First-principles data

Compound, Case, Theory, Remark, "Minimum segregation energy over all sites, relative to the most stable bulk Ir site (negative if bound) [eV]"
Cu-decorated Σ9 (221)[1-10] symmetric tilt grain boundary in fcc Ir, 1.13 solute atoms/nm², GGA-PBEsol, the same calculation in r2SCAN missed its lab check, -0.22